crystal	symmetry	case	functional	result
CuZnTaTe₄	I222	-	r2SCAN+rVV10	B0 22 GPa
CsZr₉Se₁₂	P6̄2m	-	DFT-r2SCAN	crystal density 5.53 g/cm³; E_compound − E_competing phases 80 meV/atom; atomisation energy per atom 5.26 eV/atom; D(EF) 0.79 per eV per atom
Hf₃Zr₃Ni₂	Amm2	-	DFT-r2SCAN	E_form -0.23 eV/atom
YSi4	P-3m1	-	DFT-r2SCAN	E_form -0.26 eV/atom
Nb₁₅AlC₁₆	Im3̄m	-	DFT-r2SCAN	net magnetization 0.00 μB per atom
La₄IrCu₂Si₃HCl	R3m	-	DFT-r2SCAN	V/N 21.1 Å³/atom
zinc-blende AlAs	F-43m	-	a search for surface states (r2SCAN)	calculated surface Eg with a semi-local functional 1.32 eV
BeSiP2	P-4m2	interstitial H	DFT-r2SCAN	binding energy Eb of one inserted H atom -1.89 eV; ΔV_rel(H_i) 6.6 Å³; ΔM_tot of the cell on adding one H atom 0.00 μB